Computed values

PBE0-D3(BJ)//ωB97X-D3(BJ) gives the gas-phase dissociation TiCl2(NEt2) → TiCl(NEt2) + Cl (remark: not checked against measurements) a bond dissociation energy at 0 K of 4.76 eV.